Simulation summary

PBEsol ΔSCF on r²SCAN geometries gives a Hf atom (bonded to 5 O at 1.99 to 2.13 Å; 2.1 Å from the defect's centre; 3.1 Å into the monoclinic HfO2(010) from the electrode's outer plane) at an O vacancy (1.6 Å into the monoclinic HfO2(010) from the electrode's outer plane) in a stack of monoclinic HfO2(010) sandwiched between TiN(001) electrodes with an excess of 7.5 O atoms/nm² (remark: atoms' shifts narrowly missed their lab check; one small model of the interface; a lower structure may be missing; a final state screened by an electron from the metal, up to 1 eV under the poorly screened one; the oxide's binding energies are probably too high) a shift in Hf 4f core-electron binding energy (CEBE) on going from HfF4 gas (vacuum-level zero) to the solid (Fermi-level zero) of -8.66 eV.